First-principles data

monoclinic B2DyNi2 [C2/c, #15] by phonons alone in r²SCAN, at 300 K → r2SCAN electron mean free path at 300 K, including any spin-orbit correction 4.1 nm, intrinsic (phonon-limited) resistivity ρe-ph at T = 300 K (r²SCAN plus SOC correction, if any) 43.41 μΩ·cm
rhombohedral MoW6 [R-3, #148] by the Boltzmann equation for a metal (on r²SCAN's electron-phonon coupling, with PBEsol's spin-orbit correction) → r2SCAN electron mean free path at 300 K, including any spin-orbit correction 17.7 nm, intrinsic (phonon-limited) resistivity ρe-ph at T = 300 K (r²SCAN plus SOC correction, if any) 6.47 μΩ·cm, line resistivity at 8 nm linewidth and 300 K (square cross-section, r2SCAN with any spin-orbit coupling correction) 13.2 μΩ·cm, Drude transport lifetime τtr at T = 300 K 19.0 fs, ratio of worst-direction to best-direction resistivity in r2SCAN, after any SOC correction 1.12, phonon-limited resistivity at 300 K along the most conductive direction (r2SCAN, with any spin-orbit correction) 6.00 μΩ·cm
Er4Ni3Ga [Pmm2] by phonons alone in r²SCAN, at 300 K → r2SCAN electron mean free path at 300 K, including any spin-orbit correction 5.0 nm, phonon contribution to the electrical resistivity at 300 K 47.47 μΩ·cm
tetragonal B2Ta3 [P4/mbm, #127] by the Boltzmann equation for a metal (on r²SCAN's electron-phonon coupling, with PBEsol's spin-orbit correction) → r2SCAN electron mean free path at 300 K, including any spin-orbit correction 16.9 nm, intrinsic (phonon-limited) resistivity ρe-ph at T = 300 K (r²SCAN plus SOC correction, if any) 9.81 μΩ·cm, line resistivity at 8 nm linewidth and 300 K (square cross-section, r2SCAN with any spin-orbit coupling correction) 20.5 μΩ·cm, Drude transport lifetime τtr at T = 300 K 23.8 fs, ratio of worst-direction to best-direction resistivity in r2SCAN, after any SOC correction 1.77, phonon-limited resistivity at 300 K along the most conductive direction (r2SCAN, with any spin-orbit correction) 6.98 μΩ·cm
cubic CdCu2Zr [Fm-3m, #225] by phonons alone in r²SCAN, at 300 K → r2SCAN electron mean free path at 300 K, including any spin-orbit correction 10.0 nm, intrinsic (phonon-limited) resistivity ρe-ph at T = 300 K (r²SCAN plus SOC correction, if any) 16.56 μΩ·cm
PrMo2Si2C [P4/mmm] by phonons alone in r²SCAN, at 300 K → r2SCAN electron mean free path at 300 K, including any spin-orbit correction 3.5 nm, intrinsic (phonon-limited) resistivity ρe-ph at T = 300 K (r²SCAN plus SOC correction, if any) 52.68 μΩ·cm
Ca4Mg3In [R-3m] by phonons alone in r²SCAN, at 300 K → r2SCAN electron mean free path at 300 K, including any spin-orbit correction 8.1 nm, intrinsic (phonon-limited) resistivity ρe-ph at T = 300 K (r²SCAN plus SOC correction, if any) 18.58 μΩ·cm
cubic CdIn5S8 [F-43m, #216] by phonons alone in r²SCAN, at 300 K → r2SCAN electron mean free path at 300 K, including any spin-orbit correction 2.9 nm, intrinsic (phonon-limited) resistivity ρe-ph at T = 300 K (r²SCAN plus SOC correction, if any) 154.03 μΩ·cm
Ta3Mo [Cmmm] by the Boltzmann equation for a metal (on r²SCAN's electron-phonon coupling, with PBEsol's spin-orbit correction) → r2SCAN electron mean free path at 300 K, including any spin-orbit correction 4.8 nm, intrinsic (phonon-limited) resistivity ρe-ph at T = 300 K (r²SCAN plus SOC correction, if any) 14.48 μΩ·cm, line resistivity at 8 nm linewidth and 300 K (square cross-section, r2SCAN with any spin-orbit coupling correction) 18.0 μΩ·cm, electron transport relaxation time τtr at 300 K (Drude model, r2SCAN, incl. any SOC correction) 6.6 fs, resistivity anisotropy ρ_max/ρ_min 1.38, phonon contribution to the resistivity at T = 300 K along the best-conducting axis 12.08 μΩ·cm
orthorhombic NSnZr3 [Cmcm, #63] by the Boltzmann equation for a metal (on r²SCAN's electron-phonon coupling, with PBEsol's spin-orbit correction) → r2SCAN electron mean free path at 300 K, including any spin-orbit correction 6.1 nm, phonon contribution to the electrical resistivity at 300 K 34.38 μΩ·cm, line resistivity at 8 nm linewidth and 300 K (square cross-section, r2SCAN with any spin-orbit coupling correction) 24.4 μΩ·cm, electron transport relaxation time τtr at 300 K (Drude model, r2SCAN, incl. any SOC correction) 12.6 fs, ratio of worst-direction to best-direction resistivity in r2SCAN, after any SOC correction 4.56, phonon-limited resistivity at 300 K along the most conductive direction (r2SCAN, with any spin-orbit correction) 17.16 μΩ·cm
monoclinic AsHo5S5 [C2/m, #12] by phonons alone in r²SCAN, at 300 K → r2SCAN electron mean free path at 300 K, including any spin-orbit correction 10.0 nm, intrinsic (phonon-limited) resistivity ρe-ph at T = 300 K (r²SCAN plus SOC correction, if any) 24.47 μΩ·cm
rhombohedral BiSc2Se [R-3m, #166] by the Boltzmann equation for a metal (on r²SCAN's electron-phonon coupling, with PBEsol's spin-orbit correction) → r2SCAN electron mean free path at 300 K, including any spin-orbit correction 3.8 nm, intrinsic (phonon-limited) resistivity ρe-ph at T = 300 K (r²SCAN plus SOC correction, if any) 48.54 μΩ·cm, line resistivity at 8 nm linewidth and 300 K (square cross-section, r2SCAN with any spin-orbit coupling correction) 60.4 μΩ·cm, electron transport relaxation time τtr at 300 K (Drude model, r2SCAN, incl. any SOC correction) 7.9 fs, resistivity anisotropy ρ_max/ρ_min 1.66, phonon contribution to the resistivity at T = 300 K along the best-conducting axis 42.13 μΩ·cm
tetragonal CoSiSr [P4/nmm, #129] by phonons alone in r²SCAN, at 300 K → r2SCAN electron mean free path at 300 K, including any spin-orbit correction 13.1 nm, phonon contribution to the electrical resistivity at 300 K 17.69 μΩ·cm
orthorhombic ordered Hf0.25Ti0.75N [Cmmm, #65] by the Boltzmann equation for a metal (on r²SCAN's electron-phonon coupling, with PBEsol's spin-orbit correction) → r2SCAN electron mean free path at 300 K, including any spin-orbit correction 3.2 nm, intrinsic (phonon-limited) resistivity ρe-ph at T = 300 K (r²SCAN plus SOC correction, if any) 23.17 μΩ·cm, line resistivity at 8 nm linewidth and 300 K (square cross-section, r2SCAN with any spin-orbit coupling correction) 27.3 μΩ·cm, electron transport relaxation time τtr at 300 K (Drude model, r2SCAN, incl. any SOC correction) 4.4 fs, ratio of worst-direction to best-direction resistivity in r2SCAN, after any SOC correction 1.11, phonon-limited resistivity at 300 K along the most conductive direction (r2SCAN, with any spin-orbit correction) 22.32 μΩ·cm
monoclinic ordered Hf0.5Zr2.5N2 [C2/m, #12] by the Boltzmann equation for a metal (on r²SCAN's electron-phonon coupling, with PBEsol's spin-orbit correction) → r2SCAN electron mean free path at 300 K, including any spin-orbit correction 3.4 nm, intrinsic (phonon-limited) resistivity ρe-ph at T = 300 K (r²SCAN plus SOC correction, if any) 55.35 μΩ·cm, line resistivity at 8 nm linewidth and 300 K (square cross-section, r2SCAN with any spin-orbit coupling correction) 44.0 μΩ·cm, electron transport relaxation time τtr at 300 K (Drude model, r2SCAN, incl. any SOC correction) 7.7 fs, resistivity anisotropy ρ_max/ρ_min 3.20, phonon contribution to the resistivity at T = 300 K along the best-conducting axis 33.77 μΩ·cm
Ti5N2 [C2/c] by phonons alone in r²SCAN, at 300 K → r2SCAN electron mean free path at 300 K, including any spin-orbit correction 3.2 nm, intrinsic (phonon-limited) resistivity ρe-ph at T = 300 K (r²SCAN plus SOC correction, if any) 86.34 μΩ·cm
Sc4N3 [R-3m] by phonons alone in r²SCAN, at 300 K → r2SCAN electron mean free path at 300 K, including any spin-orbit correction 12.0 nm, intrinsic (phonon-limited) resistivity ρe-ph at T = 300 K (r²SCAN plus SOC correction, if any) 23.16 μΩ·cm
monoclinic CaOsSi2 [P2_1/m, #11] by the Boltzmann equation for a metal (on r²SCAN's electron-phonon coupling, with PBEsol's spin-orbit correction) → r2SCAN electron mean free path at 300 K, including any spin-orbit correction 6.1 nm, intrinsic (phonon-limited) resistivity ρe-ph at T = 300 K (r²SCAN plus SOC correction, if any) 35.31 μΩ·cm, line resistivity at 8 nm linewidth and 300 K (square cross-section, r2SCAN with any spin-orbit coupling correction) 42.3 μΩ·cm, Drude transport lifetime τtr at T = 300 K 9.8 fs, ratio of worst-direction to best-direction resistivity in r2SCAN, after any SOC correction 2.03, phonon-limited resistivity at 300 K along the most conductive direction (r2SCAN, with any spin-orbit correction) 29.07 μΩ·cm
rhombohedral N2YZr [R-3m, #166] by phonons alone in r²SCAN, at 300 K → r2SCAN electron mean free path at 300 K, including any spin-orbit correction 9.0 nm, phonon contribution to the electrical resistivity at 300 K 13.77 μΩ·cm
Hf [P6/mmm] by the Boltzmann equation for a metal (on r²SCAN's electron-phonon coupling, with PBEsol's spin-orbit correction) → r2SCAN electron mean free path at 300 K, including any spin-orbit correction 4.8 nm, intrinsic (phonon-limited) resistivity ρe-ph at T = 300 K (r²SCAN plus SOC correction, if any) 41.39 μΩ·cm, line resistivity at 8 nm linewidth and 300 K (square cross-section, r2SCAN with any spin-orbit coupling correction) 59.2 μΩ·cm, electron transport relaxation time τtr at 300 K (Drude model, r2SCAN, incl. any SOC correction) 11.3 fs, resistivity anisotropy ρ_max/ρ_min 1.17, phonon contribution to the resistivity at T = 300 K along the best-conducting axis 39.39 μΩ·cm
orthorhombic B3NbV [Cmcm, #63] by phonons alone in r²SCAN, at 300 K → r2SCAN electron mean free path at 300 K, including any spin-orbit correction 7.2 nm, phonon contribution to the electrical resistivity at 300 K 16.81 μΩ·cm
Y2ZrN3 [P-3m1] by phonons alone in r²SCAN, at 300 K → r2SCAN electron mean free path at 300 K, including any spin-orbit correction 8.9 nm, phonon contribution to the electrical resistivity at 300 K 21.14 μΩ·cm
tetragonal Al8CaCu4 [I4/mmm, #139] by phonons alone in r²SCAN, at 300 K → r2SCAN electron mean free path at 300 K, including any spin-orbit correction 20.3 nm, phonon contribution to the electrical resistivity at 300 K 10.29 μΩ·cm